full-Heusler Co₂FeAl, tungsten substituting for cobalt, substituted fraction x = 1/16 / DFT-HSE06 / electronic density of states near the Fermi level (within about 0.4 eV) 0.249 states/eV per atom / DOS spin polarization near E_F 3.05 % / M_tot per cell 42.96 μB / largest local spin magnetic moment μ_spin 3.243 μB
Ba2In3Bi2, (100) film, about 12 Å thick (on the ordered crystal's own axes), with Sb for the outermost Bi / BEEF-vdW / theoretical VBM–CBM gap 0.0 eV
Ru₆RhAl₇ [No. 123] / optB88-vdW / electronic density of states near the Fermi level (within about 0.4 eV) 0.686 states/eV per atom
Ga₆NAs₄Sb [No. 8], neutral vacant gallium site (site 3 of 6), 36-atom supercell / DFT-PBEsol / electronic density of states near the Fermi level (within about 0.4 eV) 0.143 states/eV per atom
InGaNSb [No. 31], (100) surface plane, 11.5 Å thick layer / r2SCAN+SOC / ionization potential (IP) 4.7 eV
TaW [No. 2] / DFT-PBEsol / electronic density of states near the Fermi level (within about 0.4 eV) 0.694 states/eV per atom
ZrPtPd₂ [No. 123], neutral vacant platinum site, 32-atom supercell / SCAN+rVV10 (remark: doubtful: the average over energy may be far from the value at the Fermi level itself, and can even change the other way) / electronic density of states near the Fermi level (within about 0.4 eV) 0.397 states/eV per atom
Zr5FePt2 [Pbam], (100) surface, 10.7 Å film / rMS-RPBEl / electronic density of states near the Fermi level (within about 0.2 eV) 0.794 states/eV per atom
Ga₇N₂P₃As₂ [No. 1] / AM05 / theoretical ε(lowest unoccupied) − ε(highest occupied) 0.027 eV
Bi2AsSe [R-3m] / DFT-HSE06 / electronic density of states near the Fermi level (within about 0.4 eV) 0.470 states/eV per atom
MgHfNi₄ [No. 216], neutral vacant hafnium site, 24-atom cell, μ_i = μ_i(pure element) / AM05 (remark: doubtful: it includes the strain energy of another functional's geometry) / energy of formation 3.2 eV
Zr₂PdAl₃ [No. 194], (101̄0) surface plane, 9.2 Å thick layer / DFT-HSE06 / work function φ 3.7 eV
HfTi₅C₂N₄ [No. 25] / r2SCAN+rVV10 / electronic density of states near the Fermi level (within about 0.4 eV) 0.345 states/eV per atom
HC₂N₃ [No. 36], neutral native nitrogen interstitial, 48-atom supercell / DFT-r2SCAN / M_tot per cell 1 μB / largest local spin magnetic moment μ_spin 0.276 μB
TiRhPtCu [No. 2] / DFT-r2SCAN / mean atomic volume 14 A^3/atom
RbHgTlCl6 [P312] / DFT-PBEsol / min. optical phonon freq. at Γ (imag. as negative) 31.42 1/cm / mean electronic dielectric constant ε_∞ 3.195 / mean long-wavelength refractive index 1.788